Calculated properties

- Zr0.75V0.25O2 in P21/c, random alloy: r²SCAN mean nearest neighbour distances (Zr–O) 2.14 Å, mean nearest neighbour distances (V–O) 1.97 Å
- In0.889Ga0.111As in F-43m, random alloy: r2SCAN+rVV10 mean nearest neighbour distances (In–As) 2.63 Å, mean nearest neighbour distances (Ga–As) 2.48 Å